AM05 run on InGaN2 (space group P3m1), O substituting for N (site 2 of 6), 1 in 18 finished: calculated E_LUMO − E_HOMO = 0.000 eV
PET-MAD-S 1.6 (machine-learned potential) run on Sn2GeSi (space group No. 160) finished: formation energy = 0.08 eV/atom